We ran B2GP-PLYP-D3(BJ)//ωB97X-D3(BJ) on the gas-phase dissociation IrCp(CO)(N2) → Ir(CO)(N2) + Cp (remark: not checked against measurements) and found that its bond dissociation energy at 0 K is 3.71 eV. When slip by 1/2[1-10] on the (111) plane in Ga1 P1 in F-43m (shuffle set, n = 2×10²⁰ cm⁻³) is calculated with r²SCAN, the slip vector length is 3.855 Å. When the reaction Ir(EtCp)(cod)* → Ir(cod)* + (EtCp)* on Ir(111) precovered with 1.2 (EtCp) per nm² (1.61 nm² cell, cod: 1,5-cyclooctadiene) is calculated with harmonic transition-state theory on RPBE//rev-vdW-DF2 (remark: the barrier may be too high, as the path starts above the reactants' lowest state; any barrier to entering the layer is left out; the saddle is mainly another motion than the bond's breaking; may be too fast, as any rise to the separated fragments isn't counted), the log10 of the reaction probability per collision from the gas (300 °C, if the layer doesn't block it) is -25.8. We ran scalar-relativistic r2SCAN on a pair of neutral Rb and W atoms in vacuum (Rb → W (at rest), vs. E_lab, classical scattering on the repulsive part of V(r), lowest state found) (remark: not checked against measurements) and found that its nuclear stopping cross section (at 146 eV) is 324 eV Å², its nuclear stopping cross section (at 439 eV) is 619 eV Å², its nuclear stopping cross section (at 1465 eV) is 1160 eV Å² and its nuclear stopping cross section (at 4395 eV) is 1920 eV Å². We ran HSE06 on missing O atom with 2 H atoms added, near the boundary of amorphous HfO2 on amorphous InGa3Zn2O8 (distance from interface 2 into the amorphous HfO2: 0.1 Å) (remark: one site in one model; not checked against measurements) and found that its binding energy (positive if bound) relative to 2 free H atoms (charge 0 before and after) is 3.97 eV. When the reaction [C5H7O2]* + Ru(EtCp)(NC4H4) → EtCp* + [C5H7O2]Ru(NC4H4) (Ru(EtCp)(NC4H4) = (ethylcyclopentadienyl)(pyrrolyl)ruthenium) at a full inhibitor layer of acetylacetone (enol) (bound by Hacac + NH2* → C5H7O2* + NH3; 3.4 per nm²), less one molecule per cell, on amorphous Si3N4 with 4.3 NH2 and 4.3 NH per nm² (1.16 nm² cell) is calculated with ωB97M-V//r2SCAN+rVV10 (remark: not checked against measurements; from a constrained structure, not a true saddle; its edge-sharing tetrahedra may be unusually reactive; one patch of a glass that a learned potential made; the slab has a lower form), the transition-state energy (relative to the separated reactants) is 5.66 eV and the activation barrier (from the adsorbed state) is 6.67 eV. When the [1-10](331) symmetrical tilt boundary in rutile-type SnO2 is calculated with PBEsol (remark: not checked against measurements; a lower structure may exist), the work of separation is 1.53 J/m². We ran r2SCAN-D4//PBE0-D3(BJ) on the gas-phase reaction GeMe3(OEt) → GeHMe3 + MeCHO (remark: not checked against measurements) and found that its activation enthalpy at 298 K (one step) is 238.6 kJ/mol. When the elementary step Mo(NH)(CO)2* → Mo(NH)(CO)* + CO* on the Mo/N termination of β-Mo2N(001) is calculated with r2SCAN+rVV10//rev-vdW-DF2 (remark: the same calculation in rev-vdW-DF2 missed its lab check), the activation barrier from the adsorbed reactant is 0.60 eV. We ran DD-RSH-CAM on Sn substituting for Zr in zircon-type ZrSiO4 (remark: this charge state isn't settled) and found that its distance from the Sn atom to its nearest neighbour, O (charge -2) is 2.33 Å and its displacement of the Sn atom from the lattice site (charge -2) is 0.00 Å. We ran scalar-relativistic LDA on a pair of neutral As and Te atoms in vacuum (lowest state found, head-on (180° c.m. scattering), c.m. energies) (remark: not checked against measurements) and found that its distance of closest approach (at 1000 eV) is 0.663 Å and its distance of closest approach (at 3000 eV) is 0.4694 Å. When the reaction Ru(dmpd)* + H* → Ru* + Hdmpd* on Ru(10-15) (Hdmpd: 2,4-dimethyl-1,3-pentadiene, dmpd: 2,4-dimethylpentadienyl) is calculated with RPBE//rev-vdW-DF2 (remark: this method puts whole depositions too far uphill), the reaction energy (each species adsorbed separately) is 0.20 eV. We ran PBE0-D3(BJ)//ωB97X-D3(BJ) on gaseous MnCl(CO)5⁺ (doublet, cation of: pentacarbonylchloromanganese) (remark: a ground state's spin is unsure) and found that its electronic energy of the sextet relative to the doublet is 0.38 eV. When interstitial O in amorphous In-Ga-Zn oxide (In:Ga:Zn = 1:4:1) (mean over sites) is calculated with r²SCAN (remark: a learned potential made the glass; not checked against measurements, and a related check on crystals missed), the transition level above valence band (0/-2) is 0.72 eV. When atomic N adsorbed on hydroxylated wurtzite ZnO(10-10), with 3.0 terminal OH, 3.0 bridging OH and 3.0 H2O per nm² (coverage 0.75 per nm², reacted: NO (with O from the surface, on Zn)) is calculated with RPBE-D3//r2SCAN+rVV10 (remark: not checked against measurements; other products may be lower), the reactive adsorption energy from the gas (negative if exothermic) is -1.56 eV. We ran HSE06 on r2SCAN geometries on an O atom (bonded to 2 In, 1 Ga and 1 Zn; 3.42 Å from the defect) at an O vacancy holding one H (charge -1; as H on metal; the missing O was bonded to 3 In and 1 Ga; nearest metals Ga at 1.5 Å, Zn at 1.9 Å, Ga at 2.2 Å, Zn at 3.2 Å and Ga at 3.3 Å) in amorphous InGaZnO4 (remark: such values missed their lab check; a learned potential made the glass; metals trap two of the electrons, and in HSE06 such forms are almost never as stable as charge +1; the sign means little, as η is near 1) and found that its quadrupole coupling C_Q of ¹⁷O is 2.18 MHz. When CH3CHCH on Si-terminated TaSi2(10-12) is calculated with rev-vdW-DF2 (remark: this method missed its lab check), the formation energy (against CH4(g) and H2(g)) is 2.02 eV. When an O atom (bonded to 2 In and 2 Ga; 3.72 Å from the defect) at an O vacancy holding one H (charge +1; as H on metal; the missing O was bonded to 1 In, 1 Ga and 1 Zn; nearest metals Zn at 1.7 Å, Ga at 2.0 Å, In at 2.6 Å, Ga at 3.1 Å and Ga at 3.2 Å) in amorphous phase of In-Ga-Zn-O with 1:3:2 cation stoichiometry is calculated with r²SCAN (remark: such values missed their lab check; a learned potential made the glass), the quadrupole coupling C_Q of ¹⁷O is 3.85 MHz and the field-gradient asymmetry η is 0.65. When bond scission in a free Ru(O2CH) molecule yielding Ru and O2CH is calculated with CCSD(T)//ωB97X-D3(BJ) (remark: not checked against measurements; an atom's spin-orbit lowering may be too small), the bond dissociation energy at 0 K is 3.86 eV. When HF/AlN(10-10), clean surface (coverage 1.08 per nm², reacted: split into F (on Al) and H (on N), 1 F-H bond opened) is calculated with r2SCAN+rVV10 (remark: not checked against measurements), the reactive adsorption energy from the gas (negative if exothermic) is -3.68 eV. We ran r²SCAN on an In atom (bonded to 5 O; to 6 O without the defect; 2.57 Å from the defect) at an O vacancy (charge +2; the missing O was bonded to 4 In; nearest metals In at 2.4 Å, In at 2.5 Å, In at 2.6 Å, In at 3.1 Å and In at 3.2 Å) in amorphous indium gallium oxide with an atomic In:Ga ratio of 3:1 (remark: such values missed their lab check, which had only other elements; a learned potential made the glass; includes a lasting rearrangement of the glass) and found that its quadrupole coupling C_Q of ¹¹⁵In is -198 MHz and its field-gradient asymmetry η is 0.65. We ran r²SCAN on crystalline Si3Ge (P-4m2) with 1.9×10²⁰ cm⁻³ of B impurities at 1.56% Ge-site occupancy (ordered alloy, periodically repeated neutral dopants, lattice constants fixed at the undoped r2SCAN values) (remark: not checked against measurements) and found that its mean linear lattice strain if the cell were freed is -0.134 %, its lattice strain along c if the cell were freed is -0.128 %, its lattice strain perpendicular to c if the cell were freed is -0.136 %, its linear lattice strain per dopant density is -7.09 Å³ and its theoretical change in the band gap from the dopants' lattice strain alone is -0.009 eV. We ran RPBE//r2SCAN+rVV10 on the reaction SnH2* → Sn* + H2(g) (elimination from an adsorbed fragment; the group's H leaves with one of its own H atoms) bridging neighbouring atoms of two dimers in one row (Ge and Ge) on otherwise clean silicon (001)-(2×1) surface whose top atomic layer is germanium (2.36 nm² surface cell) (remark: not checked against measurements; the surface rearranged as it relaxed) and found that its activation barrier (from the start of the path) is 0.84 eV and its reverse barrier (from the adsorbed products) is 1.10 eV. When a Cl atom (bonded to 3 Mo of the surface; one of 2 alike) of the adsorbed product of the step SiH2Cl* → SiH2* + Cl* (earlier: SiH2Cl2 dissociates at its bond to Cl) on clean (110) surface of molybdenum (coverage 0.89 × 10¹⁴ cm⁻²) is calculated with r2SCAN ΔSCF on r2SCAN+rVV10 geometries (remark: its lab check passed, but had no case like this; the product may have lower forms), the core-level Cl 2p3/2 binding energy (from the Fermi level, calibrated to one measured line) is 199.36 eV. When one N2 molecule in a-SiO2 (one amorphous cell, at its Si7O7 ring bottleneck, nearest atom 2.23 Å from the center in the gas-free matrix, minimum penetrant–matrix distance N–O 2.54 Å) is calculated with transition-state theory on r2SCAN+rVV10 (remark: not checked against measurements; a learned potential made the glass; uncertain by an order of magnitude or more), the log10 of the permeability in mol/(m s Pa) (that cell's, dilute gas, 25 °C) is -29.5, the log10 of the permeability in mol/(m s Pa) (that cell's, dilute gas, 200 °C) is -24.2, the log10 of the permeability in mol/(m s Pa) (that cell's, dilute gas, 400 °C) is -21.5 and the log10 of the permeability in mol/(m s Pa) (that cell's, dilute gas, 900 °C) is -18.6. We ran RPBE + Boltzmann transport on 211 MAX phase Nb2AlC (remark: the same calculation in r2SCAN missed its lab check) and found that its phonon-limited resistivity at 373 K (along a) is 18.1 μΩ cm, its phonon-limited resistivity at 373 K (along c) is 78.4 μΩ cm and its phonon-limited resistivity at 373 K (averaged over directions) is 24.4 μΩ cm. We ran r2SCAN+rVV10 on (1-ethyl-1,4-cyclohexadiene)(ethylbenzene)ruthenium adsorbed on a full inhibitor layer of acetylacetone (enol) (bound by Hacac → C5H7O2* + ½ H2; 3.4 per nm²), less one molecule per cell, on clean TiN(100) (1.78 nm² supercell) (remark: its electronic state is in doubt) and found that its shortest distance from the molecule's Ru to an inhibitor's H is 3.05 Å, its height of the precursor's Ru above the undisturbed layer's top heavy atom is 3.1 Å and its net Bader charge of the adsorbed molecule is 0.01 e. We ran RPBE on r2SCAN geometries on substitutional Rh solute on the Au site at a coherent (111) twin boundary in Au in Fm-3m (remark: not checked against measurements) and found that its segregation energy (on the site nearest the fault plane, negative if bound) is 0.054 eV and its segregation energy (on the lowest site near the fault, negative if bound) is 0.034 eV. When the AlCl/W(110) adsorption system is calculated with detailed balance with unit sticking on optB88-vdW//rev-vdW-DF2 (remark: the same calculation in rev-vdW-DF2 missed its lab check on binding energies), the log10 of the desorption rate constant in s⁻¹ (200 °C) is -12.9, the log10 of the desorption rate constant in s⁻¹ (300 °C) is -8.0 and the log10 of the desorption rate constant in s⁻¹ (400 °C) is -4.5. When Ag in place of one Al atom 2.7 Å below the Al-terminated γ-TiAl(110) surface (indices of the four-atom cell) is calculated with BEEF-vdW on rescaled rev-vdW-DF2 geometries (remark: the same calculation in rev-vdW-DF2 missed its lab check on pure metals), the substitution energy (Ag taken from solid Ag, Al returned to solid Al) is 1.03 eV and the segregation energy (from the like site 5.5 Å deep, negative if this site is favored) is -0.08 eV. When Sr substituting for Si in zinc-blende SiC is calculated with DD-RSH-CAM (remark: a charge may not be stable), the lowest stable charge is -2 e. We ran r²SCAN on Yb-substituted AlN in the zinc blende structure, with an Yb cation site fraction of 4.17% (zero pressure, one Al46Yb2N48 SQS) (remark: the same calculation in HSE06 missed its lab check; 4f levels left out) and found that its theoretical band gap (counting any defect levels) is 3.8 eV.